At the GGA-PBEsol level, tetragonal K$_2$BiOF$_5$ (#107) shows a conduction-band effective mass of 1.00 mₑ. According to HSE06, triclinic Zn$_6$S$_2$Te$_3$Se (#1) has a conduction-band effective mass of 0.14 mₑ. According to LDA, tetragonal Rb$_5$NaS$_2$Te (#123) has a conduction-band effective mass of 0.34 mₑ. According to vdW-DF, tetragonal In$_3$BP$_4$ (#115) (remark: doubtful) has a conduction-band effective mass of 0.27 mₑ.